First-principles data

Q: What does r²SCAN with half a core hole give for an O atom (neighbours Ga at 1.83 Å (which has 4 O), Zn at 1.98 Å (4 O), Zn at 2.10 Å (4 O), In at 2.23 Å (6 O)) in amorphous InGaZnO4 (defect-free, quenched sample 8, 1 eV broadening, energy scale calibrated to ZnO's measured peak) (remark: not checked against measurements; a learned potential made the glass)?
A: The peak cross-section of the O K-edge absorption (1st of 3 peaks) is 0.91 Mb, the peak cross-section of the O K-edge absorption (2nd of 3 peaks) is 1.20 Mb and the peak cross-section of the O K-edge absorption (3rd of 3 peaks) is 0.53 Mb.

Task: estimate the transition-state theory on r²SCAN+rVV10 result for the reaction Hf(OtBu)4 → C16H35HfO4* + H* (by C-H scission; Hf(OtBu)4 = tetrakis(tert-butoxo)hafnium) at a full inhibitor layer of acetylacetone (enol) (bound by Hacac → C5H7O2* + ½ H2; 2.7 per nm²) on clean (111) facet of Cu (at a gas pressure of 10 Pa, in a 1.48 nm² simulation cell) (remark: not checked against measurements; the inhibitors move aside, over an unknown barrier; with estimated vibrations).
Answer: Arrhenius activation energy of the reaction from the adsorbed state (250 °C) 1.23 eV, log10 of the prefactor of the reaction from the adsorbed state in s⁻¹ (250 °C) 11.6, log10 of the rate constant of the reaction from the adsorbed state in s⁻¹ (250 °C) -0.3, log10 of the reverse rate constant in s⁻¹ (250 °C) 4.9 and log10 of the reaction probability per collision (250 °C) -14.9

Q: What does transition-state theory on HSE06-D3(BJ)//r²SCAN+rVV10 give for the reaction Mg(C5H5)2(g) + H* → MgC5H5* + C5H6(g) (exchange with a surface group; the molecule's C atom bonds to the surface group's H atom, and the rest of the molecule stays on the surface) at a surface N atom on H-covered Al0.25Ga0.75N(000-1) (H on three top atoms in four, 1.04 nm² cell) (remark: not checked against measurements; crowded by its periodic images; one random arrangement of the alloy)?
A: The log10 of the rate constant of crossing the barrier in s⁻¹ (from an intermediate, 700 °C) is 4.9, the log10 of the rate constant of crossing the barrier in s⁻¹ (from an intermediate, 900 °C) is 6.2 and the log10 of the rate constant of crossing the barrier in s⁻¹ (from an intermediate, 1100 °C) is 7.1.

Task: estimate the DFT-HSE06 result for a vacant oxygen site near the boundary between the Al₂O₃ overlayer and arsenic-terminated In₀.₅Ga₀.₅As(001) (1.0 Å into the amorphous Al2O3 from interface 1, the upper As-terminated (001) face of In0.5Ga0.5As against Al2O3, total charge +1, reaction: H in the O vacancy → the vacancy + H on a nearby anion) (remark: one path at one site in one model; not checked against measurements).
Answer: reaction energy (final less initial state) 1.47 eV

Q: What does RPBE//rev-vdW-DF2 give for the reaction PFO* → PO* + F* on Rh(111)?
A: The activation barrier from the adsorbed reactant is 0.83 eV.

Q: What does HSE06 on r²SCAN geometries give for Cl-doped SnO₂ (P42/mnm, 3.12% of O sites substituted, 1.7×10²¹ cm⁻³) (periodically repeated neutral impurities of C_2v symmetry, r2SCAN lattice of the pure host, spin-orbit coupling not included) (remark: not checked against measurements; another form is close in energy, and other methods may prefer it)?
A: The Fermi level above the conduction band edge (undoped host with as many electrons in rigid bands) is 1.620 eV and the density of states at the Fermi level (undoped host with as many electrons in rigid bands) is 2.1e+21 per eV per cm³.

Task: estimate the HSE06 on r²SCAN geometries result for an O atom (neighbours Ga at 1.83 Å (which has 3 O), Zn at 1.99 Å (4 O), In at 2.12 Å (5 O); 2.9 Å from the defect) at an O vacancy holding one H (charge 0; as H on metal; the missing O was bonded to 1 In, 2 Ga and 1 Zn; nearest metals Ga at 1.7 Å, In at 1.8 Å, Ga at 2.1 Å, Zn at 2.6 Å and Zn at 3.6 Å) in non-crystalline In–Ga–Zn oxide with [In]:[Ga]:[Zn] = 1:2:1 (remark: not checked against measurements; a learned potential made the glass; this form is never the stable one in HSE06).
Answer: isotropic ¹⁷O hyperfine coupling -36.6 MHz, principal ¹⁷O hyperfine value (smallest in size) -25.2 MHz, principal ¹⁷O hyperfine value (middle in size) -25.8 MHz and principal ¹⁷O hyperfine value (largest in size) -58.8 MHz

Task: estimate the DFT-PBEsol result for oxygen interstitial at the coincident-site interface joining Al₃Sc(111) to the Ta-terminated WC-type TaN(0001) face (interfacial solute density of one atom per 0.87 nm², 1:4 surface cells in coincidence at 0°, TaN side strained by -1.6% and -1.6%) (remark: the same calculation in r2SCAN missed its lab check; an idealized interface, with no sites tried inside the TaN; the conductor would break within itself first).
Answer: Rice-Wang change in the work of separation per solute atom (negative if embrittling) (solute on the TaN fracture surface) -2.35 eV

Q: What does PBEsol + Kubo-Greenwood give for randomly placed Cl atoms on N sites in Mo2N (space group I41/amd) (3.1 per 100 lattice sites, or 9% of the N sites, atoms at rest, averaged over directions) (remark: not checked against measurements; the perfect host distorts too; even the perfect host changes shape in PBEsol, so it may not keep this structure; not fully relaxed)?
A: The residual resistivity is 92.1 μΩ cm and the residual resistivity per defect concentration is 29 μΩ cm per % of sites.

Q: What does a collision-limit estimate on CCSD(T)//PBE0-D3(BJ) give for the gas-phase reaction BMe2I → BMeI + Me (remark: not checked against measurements)?
A: The log10 of an upper bound on the high-pressure rate constant in s⁻¹ (200 °C) is -28.7, the log10 of an upper bound on the high-pressure rate constant in s⁻¹ (300 °C) is -20.4 and the log10 of an upper bound on the high-pressure rate constant in s⁻¹ (400 °C) is -14.6.

Task: estimate the RPBE result for manganese at the Σ5 (310)[001] symmetric tilt grain boundary in fcc iridium (one solute per 0.94 nm² of boundary area) (remark: only its sign in r2SCAN was checked against measurements).
Answer: Rice-Wang change in the work of separation per solute atom (negative if embrittling) (solute at its most stable site on either fracture surface) -0.46 eV

Task: estimate the HSE06-D3(BJ)//r²SCAN+rVV10 result for the etch step (*CH2)SiF2(CH3) + HCl(g) → *CH3 + SiClF2(CH3)(g) (HCl breaking the last Si-C back bond) on α-cristobalite SiO2(101) with 4.9 single silanols per nm² (1.63 nm² cell) (remark: not checked against measurements).
Answer: adsorption energy before reaction (negative if bound) -0.46 eV, reaction energy (from the separated reactants to the separated products) -0.53 eV, reaction energy (from the separated reactants to the adsorbed products, before desorption) -1.00 eV and desorption energy of the gaseous product 0.47 eV

Task: estimate the a collision-limit estimate on ωB97M(2)//PBE0-D3(BJ) result for the gas-phase reaction BiCl2(OH) → BiCl2 + OH (remark: not checked against measurements).
Answer: log10 of an upper bound on the high-pressure rate constant in s⁻¹ (200 °C) -16.6, log10 of an upper bound on the high-pressure rate constant in s⁻¹ (300 °C) -10.7 and log10 of an upper bound on the high-pressure rate constant in s⁻¹ (400 °C) -6.5

Q: What does ωB97M-V/C-PCM//B3LYP-D4 give for the aqueous-phase scission of the Si-C linkage by HF₂⁻ in the Si(OH)F₂-CH₃ cluster representing an organosilicate low-κ dielectric (3 additional explicit water molecules, 1 M etchant, associative pathway, not the lowest path found) (remark: this method missed its lab check)?
A: The Gibbs energy barrier at 25 °C (largest rise from the reactants or any minimum reached first) is 143.0 kJ/mol.

Task: estimate the ωB97X-D3(BJ) result for the reactant complex of the gas-phase reaction Si(CH3)3(OCH3) + HOSiH2OSiH2OH → Si(CH3)3(OSiH2OSiH2OH) + CH3OH (singlet; path: proton relay through the neighboring OH; second reactant: a molecular model of a pair of neighbouring silanols; surface modeled: silica).
Answer: entropy at 298 K and 1 bar relative to the separated reactants -185.7 J/(mol K) and total Hirshfeld charge on the first reactant's atoms 0.18 e

Q: What does r²SCAN+rVV10 give for the band of the rock of NH2 bonded to Si (mixed with the rock of CH3 bonded to Si; 2 modes per cell) at the reacting site after the step N-H* + SiMe3(NMe2) → N-SiMe3* + HNMe2 on Si(100)-(2×1), with one NH2 and one H on each dimer, and every NH2 on the same side of the row (1.2 nm² cell) (remark: the product may have lower forms)?
A: The harmonic wavenumber of the band's lowest mode is 856 cm-1 and the harmonic wavenumber of the band's highest mode is 860 cm-1.